crystal	system	functional	remark	trap energy E_T − E_V for the +1/0 transition, with respect to the a-ZrO2 valence band [eV]
an O vacancy near the interface of amorphous ZrO2 on amorphous SiO2	4.0 Å into the amorphous ZrO2 from interface 2, at a site bonded to 3 Zr	HISS	one site in one model; the same calculation in HSE06 missed its lab check	4.11